HSE06 ΔSCF on r2SCAN+rVV10 geometries gives a surface Al atom (bonded to 4 O, and to Cl of the adsorbate; 1.0 Å below the adsorbate-free surface's top heavy atom) beside reacted AlMe2Cl (split into C2H6Al (on Al and O) and Cl (on Al)) on pristine surface of amorphous Al₂O₃ (coverage 0.90 per nm²) (remark: its lab check passed, but had no case like this; one small patch, and a learned potential made the glass; other products may be lower) an Al 2p3/2 binding energy shift relative to the substrate peak of 0.38 eV.